Q: What does CCSD(T)//ωB97X-D3(BJ) give for the formation of IrHCl2(CO)2 from IrCl(CO)2 and HCl by gas-phase oxidative addition (remark: the same calculation in ωB97M-V missed its lab check on activation energies; its basis overbinds saddles with such heavy atoms, so the barrier is probably too low)?
A: The ΔH‡ (298 K, singlet path, vs. separated reactants) is -22.7 kJ mol⁻¹.

Task: estimate the r²SCAN result for the •Si≡Si3 defect near the SiO2/Si(001) interface (0.7 Å into the Si from interface 2, total charge +1, reaction: Si-H + H on an anion → bare Si + H2) (remark: one path at one site in one model; the same calculation in HSE06 missed its lab check).
Answer: transition-state energy relative to the isolated neutral dangling bond, gas-phase H2 and a hole at the Si valence-band maximum 0.67 eV and final-state energy relative to the isolated neutral dangling bond, gas-phase H2 and a hole at the Si VBM 0.29 eV

Q: What does r²SCAN on HSE06 geometries give for the H_i–N_O pair in hafnon (hafnium(IV) silicate) (charge -1, spin 1/2, about C1 symmetry, nucleus: O with 1 Si at 1.61 Å and 2 Hf at 2.18 to 2.19 Å, 2.19 Å from the atom with the most spin) (remark: this charge is never the stable one; in a test radical the isotropic part was over 25% off the all-electron value)?
A: The isotropic part of the ¹⁷O hyperfine tensor is 2.68 MHz and the ¹⁷O dipolar hyperfine coupling T (A∥ = a_iso + 2T) is -0.78 MHz.

Q: What does LAK on r²SCAN geometries give for an O atom (bonded to 2 In and 1 Ga; 3.52 Å from the defect) at an O vacancy (charge 0; the missing O was bonded to 2 In and 1 Ga; nearest metals Ga at 1.6 Å, In at 1.9 Å, In at 2.4 Å, Ga at 3.0 Å and Ga at 3.4 Å) in amorphous In-Ga mixed oxide with a molar In-to-Ga ratio of 1:2 (remark: such values missed their lab check; a learned potential made the glass)?
A: The ¹⁷O quadrupolar coupling constant C_Q is 4.43 MHz.

Task: estimate the ωB97M-V//PBE0-D3(BJ) result for the gas-phase reaction SiCp(NMe2)3 → SiCp(NMe2)2 + NMe2 (remark: not checked against measurements).
Answer: BDE at 298 K 411.5 kJ mol⁻¹, reaction free energy at 298 K and 1 bar 348 kJ mol⁻¹, reaction free energy at 500 K and 1 bar 305 kJ mol⁻¹ and reaction free energy at 700 K and 1 bar 262 kJ mol⁻¹

Q: What does r²SCAN + a Boltzmann size-effect model give for PdAl2 [Fm-3m, no. 225] (single-crystalline, (110) top surface, I ∥ [1-10], specularity parameter p = 0 at all surfaces) (remark: not checked against measurements; its bulk resistivity comes from a calculation that missed its lab check)?
A: The electrical resistivity at T = 295 K for a square cross-section interconnect line with 5 nm width is 23.1 uOhm cm, the electrical resistivity at T = 295 K for a square cross-section interconnect line with 10 nm width is 14.4 uOhm cm and the electrical resistivity at T = 295 K for a square cross-section interconnect line with 20 nm width is 10.0 uOhm cm.

Task: estimate the one-shot HSE06 on r²SCAN+rVV10 orbitals and geometries result for a free-standing (010) film of 5 cation layers cut from non-polar orthorhombic (Pbcn) ZrO2 (indexed on a 5.0 × 5.6 × 5.2 Å cell, bare) (remark: not checked against measurements; the Pbcn crystal isn't quite a minimum; it may have no barrier to the lower form; only metastable).
Answer: specific surface energy (mean of both faces) 2.4 J m⁻² and ΔE vs. bulk monoclinic (P21/c) 900.0 meV per cation

Task: estimate the r²SCAN result for a Zn atom (bonded to 4 O and 1 H; to 4 O without the defect; 1.74 Å from the defect) at an O vacancy holding one H (charge -1; as H on metal; the missing O was bonded to 1 In and 3 Zn; nearest metals Zn at 1.8 Å, Zn at 2.1 Å, In at 2.2 Å, Zn at 2.4 Å and Zn at 3.3 Å) in amorphous In-Zn mixed oxide with a molar In-to-Zn ratio of 1:1 (remark: not checked against measurements; a learned potential made the glass; it may ionize in a larger cell; metals trap two of the electrons, and in HSE06 such forms are almost never as stable as charge +1; without the cell's charged background, about 0.2 eV higher per unit of positive charge; with the core hole its sign may differ).
Answer: initial-state Zn 1s core-level shift (CLS) from the mean Zn binding energy in the defect-free film 0.48 eV and initial-state Zn 1s core-level binding energy shift relative to the same atom in the defect-free structure 0.59 eV

Q: What does PBEsol give for Mg at the Σ11 (332)[1-10] symmetric tilt grain boundary in bcc Mo (1.07 solute atoms per nm²) (remark: the same calculation in r2SCAN missed its lab check)?
A: The minimum segregation energy over all sites, relative to the most stable bulk Mo site (negative if bound) is -0.26 eV.

Q: What does RPBE//r²SCAN+rVV10 give for the etch step (*O)3SiF + MeOH(g) → (*O)2SiF(OCH3) + *OH (MeOH breaking the Si-O back bond) on SiO2(101) surface in the α-cristobalite phase with a silanol number of 4.9 OH/nm² (single silanols) (periodic slab with a lateral area of 1.63 nm²) (remark: r2SCAN+rVV10 missed its lab check on barriers; a higher saddle may lie on the way)?
A: The reaction barrier measured from the adsorbed initial state is 1.93 eV, the transition state energy E_TS referenced to the free reactants is 1.59 eV and the E_a (reverse) is 0.28 eV.

Q: What does BEEF-vdW on rescaled rev-vdW-DF2 geometries give for H migration toward the Si-terminated (011) face of IrSi from below (axes b < a < c, the most weakly bound atom of an adsorbed layer of 10.2 H atoms/nm² (8 per cell), with the others left on the surface, from its most stable site up to 2.15 Å deep to that on the surface) (remark: not checked against measurements)?
A: The energy barrier for the entire pathway, neglecting zero-point vibrational energy is 0.06 eV.

Q: What does r²SCAN on r²SCAN+rVV10 geometries give for one Ar atom in amorphous AlN network (lowest-energy interstitial site of one cell, centre 1.45 Å from the nearest pristine host atom, shortest contact with the host Ar···Al 2.47 Å) (remark: not checked against measurements; a learned potential made the glass; bonds of the glass change; counted from a lower form of the glass)?
A: The ΔE_sol (free gas → dissolved state, negative if exothermic) is 3.03 eV.

Task: estimate the PBEsol result for randomly located palladium vacancy defects (V_Pd) in Pd2Al3 [P-3m1, no. 164] (defect-to-lattice-site ratio 6.0:100, corresponding to 15% of the palladium positions).
Answer: smallest nearest-neighbour separation between palladium atoms 2.82 Å, d_min(Pd–Al) 2.45 Å and smallest nearest-neighbour separation between aluminum atoms 2.64 Å

Q: What does r²SCAN+rVV10 give for a free-standing (11-20) film of 10 cation layers cut from wurtzite (P63mc) ZnO (bare) (remark: not checked against measurements)?
A: The average surface M–O_3c bond length is 1.89 Å and the average Bader charge of 3-fold coordinated surface O is -1.21 e.

Q: What does RPBE//r²SCAN+rVV10 give for the reaction H(g) → H(surface) on initially bare CoSi2(111), ending in a Si-Co-Si trilayer, after adsorbing 24.6 H per nm² (lateral cell area of 1.10 nm²) (remark: not checked against measurements; a rebuilt layer, which a real surface needn't reach)?
A: The ΔE_r averaged over coverage from 0 to this value is -2.21 eV.

Q: What does r²SCAN+rVV10 give for the etch step *TiCl3 + HCl(g) → *TiCl3-Cl + H (on 1 O) (HCl splitting its H-Cl bond; once the site has reacted with 3 HCl) on bare anatase TiO2(101) (1.16 nm² cell) (remark: not checked against measurements; other bonds change too)?
A: The E_product − E_reactants for the same dissociation (reactants separated, product the lowest in energy found and possibly bonded otherwise than written) is -0.95 eV.